First-principles data

r2SCAN on r2SCAN+rVV10 geometries predicts that an N atom (in C2H6N; bonded to 2 C, and to Al of the surface) of the adsorbed product of the step Hf(NMe2)4 → Hf(NMe2)3* + NMe2* on clean AlN(10-10) slab (adsorbed at a surface density of 1.08 × 10¹⁴ per cm²) (remark: the product may have lower forms) has an initial-state Bader charge of N (no core hole) of -1.44 e, a final-state partial charge on N from Bader analysis, including the charge of the core hole of -1.28 e and an adsorbate's uptake of Bader electrons in response to core ionisation (overstates the charge transfer) of 0.19. r²SCAN gives the point defect Sn_Si in beta-Si3N4 (net charge 0 e) an average Bader charge of 2 N atoms 3.4 Å from the defect center of -2.31 e.